gas-phase reaction HfCpCl3 + cyclo[OSiH2OSiH2] → Hf(OSiH2OSiH2(cyclo[CHCHCHCHCH]))Cl3, second reactant: a molecular model of a siloxane ring of two Si; surface modeled: silica by ωB97X-D3(BJ) -> entropy of activation at 298 K with respect to the free reactants (singlet channel, 1 bar standard state) -184.3 J/(mol K), zero-point energy correction to the activation enthalpy from separated reactants (singlet pathway) 0.3 kJ mol⁻¹
SiMe2(NMe2)2 adsorbed on α-quartz SiO2(0001) with 9.7 geminal silanols per nm², adsorbed without dissociation, 0.70/nm² by r2SCAN+rVV10 -> O-H(surf)···N hydrogen bond length (shortest, H···N) 1.44 Å, largest Si-N bond length change, adsorbed minus free molecule 0.073 Å, largest C-N bond length change, adsorbed minus free molecule 0.025 Å, largest Si-C bond length change, adsorbed minus free molecule -0.017 Å
gas-phase dissociative ionization e⁻ + ScHEt2 → ScEt2 + H⁺ + 2 e⁻ by CCSD(T)//ωB97X-D3(BJ) (remark: not checked against measurements) -> minimum energy thermochemically required for the reaction at 0 K 16.95 eV
H at an interstitial site in amorphous In-Ga-Zn oxide (In:Ga:Zn = 2:1:2 at. ratio) by r2SCAN meta-GGA (remark: a learned potential made the glass; not checked against measurements; the RPA puts such levels lower in energy) -> standard deviation over sites of the (+1/-1) transition level (only hydride configurations counted for charge -1) 0.17 eV
θ-CuAl2(001) slab with one W atom substituted at the Cu site 3.5 Å below its Al-terminated surface by BEEF-vdW on rescaled rev-vdW-DF2 geometries (remark: the same calculation in rev-vdW-DF2 missed its lab check on pure metals) -> substitution energy E_sub (W on the Cu site, elemental solid reference states) 1.79 eV
isolated Al adatom on Al(111) with 0.25 ML of Ge substituted into the surface layer by DFT (PBEsol) (remark: not checked against measurements; the added element's arrangement is assumed) -> activation energy for adatom hopping along the easiest direction 0.091 eV, E_exch, barrier for swapping with a top-layer atom 0.262 eV
monoclinic HfO2, space group P21/c, with La on 9.38% and P on 9.38% of cation sites, no applied stress, one SQS realization with cell contents Hf26La3P3O64 by r2SCAN+rVV10 -> effective coordination of La atoms 6.2, mean bond length at La sites 2.360 Å, effective coordination of Hf atoms 6.2, mean bond length at Hf sites 2.115 Å, effective coordination of P atoms 4.0, mean bond length at P sites 1.552 Å
SiO2/4H-SiC stack with (0001) and (000-1) interfaces, O atom (bonded to 1 C at 1.45 Å and 1 Si at 1.68 Å with an angle of 120°; 4.1 Å from the defect's centre; 0.5 Å into the amorphous SiO2 from the interface at the C face (000-1) of 4H-SiC) at an O vacancy (charge -1; spin moment 1 μB; 1.7 Å into the amorphous SiO2 from the interface at the C face (000-1) of 4H-SiC) in a stack by PBEsol ΔSCF on HSE06 geometries (remark: atoms' shifts narrowly missed their lab check; one small model of the interface; the mean of any spin-split line) -> ΔBE (O 1s, same atom, with defect minus without) -0.26 eV
otherwise bare Si(001)-2×1 with a single-atomic-layer Ge termination, reaction Si2H5* → SiH2* + SiH3* (decomposition of an adsorbed fragment; the group's SiH3 moves to a surface Ge atom that is three or more bonds from its site, and its Si atom bonds to a surface Ge atom that is two bonds from its site) at the two atoms of one dimer (Ge-Si2H5 and Ge-H), 2.36 nm² slab cell by transition-state theory on RPBE//r2SCAN+rVV10 (remark: r2SCAN+rVV10 missed its lab check on barriers; a lower path may exist; a state with two lone dangling bonds may have a lower, spin-polarized form) -> log10(k/s⁻¹) at 400 °C -5.7, log10(k/s⁻¹) at 600 °C -1.5, log10(k/s⁻¹) at 800 °C 1.2, log10(k/s⁻¹) at 1000 °C 3.0
scandium-doped wurtzite AlN (25% of cation sites), (0001) growth plane, -2% biaxial strain, disorder represented by a single quasi-random Al36Sc12N48 supercell by DFT (PBEsol) (remark: the same calculation in HSE06 missed its lab check) -> calculated E_g (counting any defect levels) 3.65 eV
NaTl (space group Cmcm), structure relaxed with r2SCAN, axes chosen so that a > b > c by LAK -> specific Sharvin conductance, (001) plane 0.479 ×10¹⁵ S/m², specific Sharvin conductance, (100) plane 0.254 ×10¹⁵ S/m², specific Sharvin conductance, (010) plane 0.524 ×10¹⁵ S/m², specific Sharvin conductance, (110) plane 0.450 ×10¹⁵ S/m², specific Sharvin conductance, (101) plane 0.461 ×10¹⁵ S/m², specific Sharvin conductance, (011) plane 0.485 ×10¹⁵ S/m²
alpha-quartz GeO2 (space group P3121), interstitial Na, with the pure elements as reservoirs by r2SCAN with HSE06 band edges (remark: a lower state may be missing; not checked against measurements) -> formation energy for E_F in the middle of the band gap -2.58 eV, favoured charge state with the Fermi energy at the middle of the band gap 1 e
gas-phase reaction e + GeH2(OH)2 → OH⁺ + GeH2(OH) + 2e by PBE0-D3(BJ)//ωB97X-D3(BJ) (remark: not checked against measurements) -> minimum energy thermochemically required for the reaction at 0 K 17.25 eV
Pt (space group Fm-3m) by optB88-vdW -> ΔV/V relative to rev-vdW-DF2, relaxed cells 2.0 %
amorphous indium gallium zinc oxide with an atomic ratio of In:Ga:Zn = 2:1:1, In atom (bonded to 5 O; 2.76 Å from the defect) at interstitial H (charge -1; as a hydroxyl; nearest metals Ga at 2.4 Å, In at 2.7 Å, In at 2.7 Å, In at 2.8 Å and In at 2.8 Å) by r2SCAN meta-GGA (remark: such values missed their lab check, which had only other elements; a learned potential made the glass; metals trap two of the electrons, and in HSE06 such forms are almost never as stable as charge +1; the sign means little, as η is near 1) -> indium-115 quadrupolar coupling C_Q 97 MHz, EFG asymmetry parameter η 0.90
anatase TiO2, H–N complex (H_i–N_O), charge 0, atom: O with 3 Ti at 1.89 to 2.01 Å, 3.0 Å from the defect by HSE06 ΔSCF on r2SCAN geometries (remark: such values missed their lab check) -> O 1s binding energy shift with respect to the pristine bulk 0.10 eV
the reaction CH3CH2CH2CH2* → CH3CH2CH2CH* + H* on Si-terminated tetragonal WSi2(112) by optB88-vdW//rev-vdW-DF2 (remark: not checked against measurements) -> surface reaction energy ΔE, each adsorbate in its own cell 0.43 eV
Mg-doped m-HfO2 (P21/c), 3.12 cat% Mg, with 1.56% compensating O vacancies, epitaxially strained to the (111) plane of the polar phase at -2% biaxial strain, in its own lowest-energy orientation, single Hf31MgO63 SQS by DFT (PBEsol) (remark: not checked against measurements; the monoclinic phase is strongly distorted) -> mean static k value at fixed strain 20.7, static relative permittivity perpendicular to the film, strain fixed, long axis ~55° and twofold axis ~55° from the normal, normal in its acute angle 20.0, tr(ε_∞)/3 4.87, smallest principal static relative permittivity, strain-clamped 15.4, intermediate principal value of the clamped static dielectric tensor 20.2, largest principal static ε_r at constant strain 26.4
H-covered Si(110) surface, apart from the reacting sites, reaction AsH3(g) → AsH2* + H* (dissociative adsorption) at two bonded surface atoms (bare Si and bare Si), 1.25 nm² slab cell by rev-vdW-DF2//r2SCAN+rVV10 (remark: not checked against measurements) -> E_ads before reaction (negative = bound) -0.68 eV, energy of the product relative to the separated reactants -2.32 eV
RhBi3 (space group Pnma), r2SCAN structure, axes b < a < c by LAK (remark: without dispersion, so weakly bound layers or chains may lie too far apart) -> specific Sharvin conductance, (111) plane 0.383 ×10¹⁵ S/m²
amorphous indium gallium zinc oxide with an atomic ratio of In:Ga:Zn = 10:1:1, O atom (bonded to 2 In and 1 Ga; 2.13 Å from the defect) at interstitial H (charge +1; as a hydroxyl; nearest metals In at 2.5 Å, In at 2.6 Å, Zn at 2.8 Å, In at 3.1 Å and Ga at 3.3 Å) by LAK on r2SCAN geometries (remark: such values missed their lab check; a learned potential made the glass) -> ¹⁷O C_Q 3.08 MHz
gas-phase reaction AlMe3(PMe3) → AlMe3 + PMe3 by r2SCAN-D4//PBE0-D3(BJ) (remark: this method missed its lab check) -> enthalpy of bond dissociation at 298 K 93.9 kJ mol⁻¹
beta-Si3N4 (0001) with 6.0 OH and 6.0 NH groups per nm², reaction O-H* + Mo(NtBu)2(NMe2)2 → O-Mo(NtBu)2(NMe2)* + HNMe2 (Mo(NtBu)2(NMe2)2 = bis(tert-butylimido)bis(dimethylamido)molybdenum), lateral cell area: 1.50 nm² by ωB97M-V//r2SCAN+rVV10 (remark: r2SCAN+rVV10 missed its lab check on barriers; a lower path may exist; the saddle may be that of another motion; the slab has a lower form) -> activation barrier relative to the adsorbed state 0.07 eV, saddle-point energy relative to the isolated reactants -1.04 eV
N2 adsorbed on Rh(111) precovered with 6.0 N per nm², 1.01 nm² cell by RPBE//rev-vdW-DF2 (remark: the same calculation in rev-vdW-DF2 missed its lab check on clean surfaces; the layer has a lower arrangement that the search missed) -> E_ad (negative = bound) -0.08 eV, adsorption energy difference from the bare surface (positive if weaker) 0.13 eV
hydroxylated α-Al2O3(0001), with 15.3 bridging OH per nm², surface O atom (bonded to Al, and to P of the adsorbate; accepting an H bond from O; 0.3 Å above the adsorbate-free surface's top heavy atom) beside reacted PCl3 (split into Cl2P (on O) and HCl (with H from the slab, with no bond to the surface)), coverage 0.73 per nm² by r2SCAN on r2SCAN+rVV10 geometries (remark: other products may be lower) -> net Bader charge of the oxygen atom in the ground state -1.55 e, Bader charge of O with the core hole (hole charge included) -0.92 e
MoO2F2* + Si* → MoO2F* + SiF* on Mo(110) by rev-vdW-DF2 -> stretched Mo-F bond length in the TS geometry (bond breaking) 1.99 Å, F···Si distance in the TS geometry (bond making) 2.29 Å, modulus of the imaginary harmonic frequency of the transition structure on a rigid slab 154 cm-1, transition-state net Bader charge of the adsorbate -1.94 e, zero-point energy contribution to the forward activation barrier -0.02 eV
adsorbate-free TiN(100), ordered monolayer of the carboxylic acid C11H5F17O2 (R-COOH → RCOO* + ½ H2, R = 1H,1H,2H,2H-perfluorodecyl), grafting density 3.2 molecules/nm², 2 per simulation cell by rev-vdW-DF2 (remark: this kind of calculation missed its lab check) -> coating thickness t (highest atom of the surface before coating to highest atom of the monolayer, H ignored) 14.7 Å
gas-phase reaction AlCl3 → AlCl2 + Cl by ωB97M-V//PBE0-D3(BJ) (remark: not checked against measurements) -> reaction enthalpy at 298 K 487.8 kJ mol⁻¹
amorphous indium-gallium oxide (3:1 In:Ga), O atom (bonded to 3 In; 3.32 Å from the defect) at an O vacancy holding one H (charge +1; as H on metal; the missing O was bonded to 3 In and 1 Ga; nearest metals Ga at 1.7 Å, In at 2.2 Å, In at 2.5 Å, Ga at 3.3 Å and In at 3.4 Å) by r2SCAN meta-GGA (remark: such values missed their lab check; a learned potential made the glass) -> ¹⁷O C_Q 5.63 MHz, EFG asymmetry parameter η 0.39
wurtzite CdSe (space group P63mc), Ru on Cd's site by DD-RSH-CAM (remark: a charge may not be stable) -> most positive thermodynamically stable charge state 2 e
reaction H2* + O* → OH* + H* on Mo/Si-terminated tetragonal MoSi2(110) by RPBE//rev-vdW-DF2 (remark: not checked against measurements) -> surface reaction energy ΔE, each adsorbate in its own cell 0.48 eV
reaction TiBr4* + Si* → TiBr3* + SiBr* on Si-terminated C49-TiSi2(021) (axes a < c < b) by harmonic transition-state theory on rev-vdW-DF2 (remark: this method missed its lab check on barriers; the surface itself rearranges; the path may rise further; only an estimate, as no saddle converged) -> log10 of the reverse reaction rate per site in s⁻¹ at unit coverages and 300 °C 0.2